| crystal | case | method | remark | thermochemical onset at 0 K [eV] |
|---|---|---|---|---|
| the gas-phase ion-pair formation e⁻ + TaCl4(dmp) → TaCl4⁻ + dmp⁺ (rearranged) + e⁻ | dmp: 3-dimethylaminopropyl | r2SCAN-D4//ωB97X-D3(BJ) | not checked against measurements; a ground state's spin is unsure | 6.45 |
| gas-phase dissociative ionization e⁻ + WO2Me → W(O)Me + O⁺ + 2 e⁻ | - | r2SCAN-D4//ωB97X-D3(BJ) | not checked against measurements | 21.35 |
| reaction SiF3I(g) + e⁻ → SiF3⁺(g) + I(g) + 2e⁻ | - | ωB97M-V//ωB97X-D3(BJ) | not checked against measurements | 12.39 |
| electron-impact ion-pair formation from gas-phase Si(SiH3)Cl giving Si(SiH3)⁺ and Cl⁻ | - | B2GP-PLYP-D3(BJ)//ωB97X-D3(BJ) | not checked against measurements | 8.35 |
| gas-phase ion-pair formation e⁻ + BCl2(NEtMe) → BCl(NEtMe)⁺ + Cl⁻ + e⁻ | - | CCSD(T)//ωB97X-D3(BJ) | not checked against measurements | 7.89 |
| the gas-phase dissociative ionization e⁻ + Ag(CO) → Ag + CO⁺ + 2 e⁻ | - | ωB97M-V//ωB97X-D3(BJ) | not checked against measurements | 14.24 |
| gas-phase dissociative ionization e⁻ + CoCp2 → CoCp⁺ + Cp + 2 e⁻ | - | ωB97M-V//ωB97X-D3(BJ) | not checked against measurements; a ground state's spin is unsure | 10.25 |
| the gas-phase dissociative ionization e⁻ + TeMe(CF3) → Te(CF3) + CH3⁺ + 2 e⁻ | - | ωB97M-V//ωB97X-D3(BJ) | not checked against measurements | 12.06 |
| gas-phase dissociative ionization e⁻ + MeSH → CH2SH⁺ + H + 2 e⁻ | parent molecule: methanethiol | CCSD(T)//ωB97X-D3(BJ) | not checked against measurements | 11.54 |
| the gas-phase dissociative ionization e⁻ + SiOClBr → SiOBr + Cl⁺ + 2 e⁻ | - | ωB97M-V//ωB97X-D3(BJ) | not checked against measurements | 17.26 |
| gas-phase dissociative electron attachment e⁻ + Nb(NtBu)Cl2 → NbCl2⁻ + NtBu | - | ωB97M-V//ωB97X-D3(BJ) | not checked against measurements; far from the other functionals; a ground state's spin is unsure | 3.79 |
| reaction MoO2Cl(g) + e⁻ → MoO2⁺(g) + Cl(g) + 2e⁻ | - | PBE0-D3(BJ)//ωB97X-D3(BJ) | not checked against measurements | 13.21 |
| the gas-phase ion-pair formation e⁻ + MePO3H2 → CH3PO2OH⁺ (rearranged) + H⁻ + e⁻ | parent molecule: methylphosphonic acid | r2SCAN-D4//ωB97X-D3(BJ) | not checked against measurements | 11.83 |
| gas-phase ion-pair formation e⁻ + Al(NMe2)3 → Al(NMe2)2⁺ + NMe2⁻ + e⁻ | - | ωB97M-V//ωB97X-D3(BJ) | not checked against measurements | 9.75 |
| gas-phase dissociative ionization e⁻ + HiPr-fmd → CH3CHNCHNHCH(CH3)2 + CH3⁺ + 2 e⁻ | parent molecule: N,N'-diisopropylformamidine | ωB97M-V//ωB97X-D3(BJ) | - | 13.00 |
| dissociative (e,2e) reaction of gas-phase SbHCl leading to neutral SbCl and the H⁺ ion | - | B2GP-PLYP-D3(BJ)//ωB97X-D3(BJ) | not checked against measurements | 16.00 |
| gas-phase dissociative ionization e⁻ + GaMe2(CH2Ph) → GaMe(CH2Ph)⁺ + CH3 + 2 e⁻ | - | PBE0-D3(BJ)//ωB97X-D3(BJ) | not checked against measurements | 8.86 |
| gas-phase ion-pair formation e⁻ + SnMeBr2 → SnMeBr⁺ + Br⁻ + e⁻ | - | CCSD(T)//ωB97X-D3(BJ) | not checked against measurements | 7.16 |
| electron-impact ion-pair formation from gas-phase CCl2Br2 giving CClBr2⁺ and Cl⁻ | - | B2GP-PLYP-D3(BJ)//ωB97X-D3(BJ) | not checked against measurements | 7.14 |
| electron-induced dipolar dissociation of gaseous (AlF3)2 to AlF3⁺ + AlF3⁻ | - | CCSD(T)//ωB97X-D3(BJ) | not checked against measurements | 15.78 |
| gas-phase dissociative attachment (e + Mo(CF3)F5 → CF3 + MoF5⁻) | - | r2SCAN-D4//ωB97X-D3(BJ) | not checked against measurements | -1.71 |
| gas-phase dissociative ionization e⁻ + HfF4(PMe3) → HfF4⁺ + PMe3 + 2 e⁻ | - | r2SCAN-D4//ωB97X-D3(BJ) | not checked against measurements | 14.65 |
| electron-impact ion-pair formation from gas-phase IrHCl2 giving IrHCl⁺ and Cl⁻ | - | B2GP-PLYP-D3(BJ)//ωB97X-D3(BJ) | not checked against measurements | 9.30 |
| electron-impact ion-pair formation from gas-phase As(O)H2 giving AsH2⁺ and O⁻ | - | CCSD(T)//ωB97X-D3(BJ) | not checked against measurements | 11.23 |
| gas-phase dissociative electron attachment e⁻ + SnCl3(NHtBu) → SnCl2(NHtBu) + Cl⁻ | - | B2GP-PLYP-D3(BJ)//ωB97X-D3(BJ) | not checked against measurements | 0.00 |
| DEA reaction of an isolated Au(C2H4) molecule yielding Au⁻ and neutral C2H4 | - | CCSD(T)//ωB97X-D3(BJ) | not checked against measurements | -1.77 |
| gas-phase dissociative ionization e⁻ + GeH2(thf) → GeH2 + THF⁺ + 2 e⁻ | thf: tetrahydrofuran | ωB97M-V//ωB97X-D3(BJ) | not checked against measurements | 9.97 |
| the gas-phase dissociative electron attachment e⁻ + Mo(CNMe) → Mo + CNMe⁻ (as loosely held pieces) | CNMe: methyl isocyanide | r2SCAN-D4//ωB97X-D3(BJ) | not checked against measurements; a ground state's spin is unsure | 0.99 |
| the gas-phase dissociative ionization e⁻ + Ti(SiH3)4 → Ti(SiH3)3⁺ (rearranged) + SiH3 + 2 e⁻ | - | B2GP-PLYP-D3(BJ)//ωB97X-D3(BJ) | not checked against measurements | 7.56 |
| the gas-phase ion-pair formation e⁻ + SnFCl3 → SnFCl2⁺ + Cl⁻ + e⁻ | - | B2GP-PLYP-D3(BJ)//ωB97X-D3(BJ) | not checked against measurements | 9.05 |
| dissociative (e,2e) reaction of gas-phase NbOCl leading to neutral NbO and the Cl⁺ ion | - | r2SCAN-D4//ωB97X-D3(BJ) | not checked against measurements | 17.55 |
| gas-phase dissociative electron attachment e⁻ + NbMe2 → NbMe + CH3⁻ | - | CCSD(T)//ωB97X-D3(BJ) | not checked against measurements | 2.78 |